Formula	Symmetry	Functional	Result
tetragonal Ir2NiZr	P4/mmm, no. 123	DFT-PBEsol	phonon-limited resistivity at 300 K along the best direction 11.29 μΩ cm; ratio of the highest to the lowest resistivity by direction 1.32; phonon-limited resistivity at 77 K by Ziman's formula 1.91 μΩ cm; rise of the phonon-limited resistivity with temperature at 300 K 0.36 % per K; Drude lifetime of the electrons at 300 K 13.6 fs; plasma energy in PBEsol 5.41 eV
hexagonal CdLi5	P-62m, no. 189	DFT-r2SCAN	phonon-limited resistivity at 300 K along the best direction 12.92 μΩ cm
tetragonal InPd4LiSi	P4/mmm, no. 123	DFT-PBEsol	phonon-limited resistivity at 300 K along the best direction 4.58 μΩ cm; ratio of the highest to the lowest resistivity by direction 1.96; phonon-limited resistivity at 77 K by Ziman's formula 1.12 μΩ cm; rise of the phonon-limited resistivity with temperature at 300 K 0.37 % per K; Drude lifetime of the electrons at 300 K 23.4 fs; plasma energy in PBEsol 5.55 eV
hexagonal AlNiTh	P-62m, no. 189	DFT-PBEsol	phonon-limited resistivity at 300 K along the best direction 31.90 μΩ cm; ratio of the highest to the lowest resistivity by direction 2.37; phonon-limited resistivity at 77 K by Ziman's formula 10.11 μΩ cm; rise of the phonon-limited resistivity with temperature at 300 K 0.35 % per K; Drude lifetime of the electrons at 300 K 13.3 fs; plasma energy in PBEsol 2.66 eV
Cr2CN	P-6m2	DFT-PBEsol	phonon-limited resistivity at 300 K along the best direction 5.52 μΩ cm; ratio of the highest to the lowest resistivity by direction 1.44; phonon-limited resistivity at 77 K by Ziman's formula 0.13 μΩ cm; rise of the phonon-limited resistivity with temperature at 300 K 0.553 % per K; Drude lifetime of the electrons at 300 K 29.8 fs; plasma energy in PBEsol 4.87 eV
hexagonal Ni6MoTi	P-6m2, no. 187	DFT-PBEsol	phonon-limited resistivity at 300 K along the best direction 20.04 μΩ cm; ratio of the highest to the lowest resistivity by direction 1.45; phonon-limited resistivity at 77 K by Ziman's formula 2.47 μΩ cm; rise of the phonon-limited resistivity with temperature at 300 K 0.38 % per K; Drude lifetime of the electrons at 300 K 23.2 fs; plasma energy in PBEsol 3.07 eV
AuCu3-type In3Y	Pm-3m, no. 221	DFT-PBEsol	phonon-limited resistivity at 300 K along the best direction 12.78 μΩ cm; ratio of the highest to the lowest resistivity by direction 1.00; phonon-limited resistivity at 77 K by Ziman's formula 2.49 μΩ cm; rise of the phonon-limited resistivity with temperature at 300 K 0.35 % per K; Drude lifetime of the electrons at 300 K 9.2 fs; plasma energy in PBEsol 6.44 eV
BaAuGe	Imm2	DFT-PBEsol	phonon-limited resistivity at 300 K along the best direction 34.00 μΩ cm; ratio of the highest to the lowest resistivity by direction 1.91; phonon-limited resistivity at 77 K by Ziman's formula 9.51 μΩ cm; rise of the phonon-limited resistivity with temperature at 300 K 0.346 % per K; Drude lifetime of the electrons at 300 K 17.7 fs; plasma energy in PBEsol 2.44 eV